Computed values

Crystal  System  Functional  Remark  Result
two-step (AB) thermal ALD of Rh on single-crystal Rh(111), A = RhCl3, B = HCHO  doses: 10 Pa for 2 s then 100 Pa for 10 s, with 5 s purges  a mean-field microkinetic model on r²SCAN+rVV10//rev-vdW-DF2 (worse than guessing on published processes)  this model missed its lab check; the slab's lower magnetic state isn't used  lowest deposition temperature within the ALD window, scanned from 50 to 400 °C 200 °C; high-temperature end of the ALD window for a scan from 50 to 400 °C 325 °C
thermal ALD of Mo on Mo(110) from MoCl4, then B2H6  doses: 10 Pa for 2 s then 100 Pa for 10 s, with 5 s purges  a mean-field microkinetic model on r²SCAN+rVV10//rev-vdW-DF2 (worse than guessing on published processes)  this model missed its lab check; near this end, the outcome rests on a by-product's vapour pressure, which is very unsure  lowest deposition temperature within the ALD window, scanned from 50 to 400 °C 375 °C; high-temperature end of the ALD window for a scan from 50 to 400 °C 400 °C
thermal ALD Ru on Ru(0001), pulse sequence Ru(Cp)2 → N2O  doses: 10 Pa for 2 s then 100 Pa for 10 s, with 5 s purges  a mean-field microkinetic model on r²SCAN+rVV10//rev-vdW-DF2 (worse than guessing on published processes)  this model missed its lab check; the model has no sink for the precursor's carbon, so any that stays limits growth; near this end, the cycles swing, perhaps falsely, and their mean is taken  lowest deposition temperature within the ALD window, scanned from 50 to 400 °C 350 °C
thermal ALD of iridium on the Ir(211) surface by sequential exposure to dicarbonyl(cyclopentadienyl)iridium(I) and O2  doses: 10 Pa for 2 s then 100 Pa for 10 s, with 5 s purges  a mean-field microkinetic model on rev-vdW-DF2 (worse than guessing on published processes)  this model missed its lab check; every site acts as a step edge in the model; the precursor already loosens a ligand as it lands; the model has no sink for the precursor's carbon, so any that stays limits growth; rests on which adsorbates are assumed to crowd each other; the precursor may go on decomposing, so the real window may end far lower; the film may be impure; by-products leave only because the model's crowding weakens their binding; near this end, the outcome rests on a by-product's vapour pressure, which is very unsure  lowest deposition temperature within the ALD window, scanned from 50 to 400 °C 325 °C